r2SCAN+rVV10 predicts that InMg4LiO6 (P4/nmm, tetragonal) has a bulk modulus of 157 GPa.
r²SCAN predicts that WHgBa2O6 (I4/m, tetragonal) has an energy of formation of -2.40 eV per atom.
r²SCAN predicts that Mg4Na3KH12 (Im-3, cubic) has a bulk modulus of 40 GPa.
r2SCAN+rVV10 predicts that K2Ag(HF2)I2 (C2221) has an energy of formation of -1.69 eV per atom.
r²SCAN gives CuCaP (P63/mmc, hexagonal) a density of 4.08 g/cm³, an energy above competing phases of -133 meV/atom and a cohesive energy of 4.13 eV/atom.
r²SCAN gives Zr6In4C3H2 (R3m, rhombohedral) a net moment of 0.00 μB per atom.
r²SCAN predicts that In7Au3 (Im-3m, cubic) has a volume of 23.7 Å³ per atom.
G0W0@r2SCAN (with r2SCAN's spin-orbit coupling added) gives RhSiSe (P21/c, monoclinic) a calculated least direct gap by G0W0 with spin-orbit coupling of 1.28 eV and a calculated excess of the least direct gap over the band gap by G0W0 with spin-orbit coupling of 0.11 eV.
r²SCAN gives KCo7AlAs24 (R3) (remark: the magnetic order is undecided) a net moment of 0.03 μB per atom.
r²SCAN gives Zn2Sr4Ge (Pnma, orthorhombic) a shear modulus of 16 GPa and a Young's modulus of 40 GPa.
r²SCAN gives V16Ta5S40 (P2/m, monoclinic) a volume of 19.0 Å³ per atom.
the study of doping limits (r2SCAN+rVV10, against HSE06's band edges) gives wurtzite-derived MoZn3N4 a p-type doping limit above the valence-band top of 0.90 eV, a n-type doping limit below the conduction-band bottom of -0.02 eV and a higher doping limit of 0.90 eV.
r²SCAN gives Ba4Ta6O13 (I4/mmm) a density of 9.38 g/cm³, an energy above competing phases of 70 meV/atom, a cohesive energy of 6.93 eV/atom and a states at Fermi level of 0.18 per eV per atom.
r²SCAN gives Fe5Ge2B (I4/mcm) a shear modulus of 66 GPa and a Young's modulus of 170 GPa.
r²SCAN gives In2Sc4N3 (P-3m1, trigonal) a net moment of 0.00 μB per atom.
r2SCAN+rVV10 predicts that a BiSn2Ba(10-14) slab (R-3m, rhombohedral) has a surface energy of 0.52 J/m².